Compound  Space group  Functional  Result
CsTaOBr4  C2  SevenNet-0 (machine-learned potential)  ΘD (elastic) 110.6 K
Cs3RbAu4  Pm-3m  LDA  volume per atom 40.2 A^3/atom